Simulation summary

* Al<sub>2</sub>La<sub>2</sub>SSe<sub>3</sub> (Pm): r²SCAN (remark: doubtful: the cell and its end members may not have kept one structure) energy of mixing from LaAlSe2 and LaAlS2 in the Pmn21 structure 9.761 meV/atom